Compound; Symmetry; Theory; Result
tetragonal BaCa2Ti2O7; I4/mmm, #139; r2SCAN meta-GGA; "hole effective mass in the ab plane 1.8 m0; m_h* along c 1.7 m0"
monoclinic RbFeRu2O8; C2/m, #12; r2SCAN+U; "hole mass along the b-axis 1.0 m0; hole mass along the a-axis 1.5 m0"